Ni₂SO₆ in P4₂/mnm was studied in PBE+U, where its lattice parameter a equals 4.469 Å and its unit-cell parameter c equals 8.504 Å.

When Ge3N4 (phase not stated) is measured, the formation enthalpy is -15.7 kcal/mol, or -0.0973 eV/atom (298 K). spinel germanium(IV) nitride was studied in PBEsol+D3 (remark: doubtful: it includes the strain energy of another functional's geometry), where its enthalpy of formation equals -0.28 eV atom⁻¹.

Sr₂HfSnS₆ in P3̄m1 was studied in PBEsol, where its enthalpy of formation equals -1.34 eV atom⁻¹.

ordered MoS₁.₇₅Se₀.₂₅ in Pm (+1.5% axial strain in the [010] direction) was studied in LDA, where its calculated smallest valence-to-conduction band gap at the same k-point equals 1.314 eV.

As measured, AgAsSe2 (rocksalt (B1), Fm-3m) at ambient pressure has a band gap of 0.9 eV. AgAsSe₂ in R3̄m (under an applied pressure of 0.5 GPa) was studied in PBEsol, where its calculated electronic band gap equals 0.00 eV.

Sr₂CaF₆ in Immm was studied in SevenNet-l3i5 (machine-learned potential), where its enthalpy of formation equals -3.97 eV atom⁻¹.

Sn2CGe in P3m1 was studied in PBEsol, where its enthalpy of formation equals 0.64 eV atom⁻¹.

TiNbSe₄ in P4̄m2 was studied in PBE, where its enthalpy of formation equals -0.58 eV atom⁻¹.

Pb₅SnS₄Se₂ in C2/m was studied in r²SCAN (remark: doubtful), where its hole effective mass (harmonic mean over directions) equals 0.146 mₑ.

Within GFN1-xTB (tight binding), ordered W₀.₅Mo₀.₅S₁.₇₅Se₀.₂₅ in Pm is found to have a lowest Γ-point phonon frequency excluding acoustic modes (imaginary reported as negative) of 22.75 cm⁻¹.

ordered Hf₀.₂₅Zr₀.₂₅Ti₀.₅Se₂ in C222 was studied in PBEsol, where its atomic volume equals 23.4 Å³/atom.

Within WC, RuNiSi₄ in R3̄m (under an applied pressure of 4.5 GPa) is found to have a calculated electronic band gap of 0.00 eV.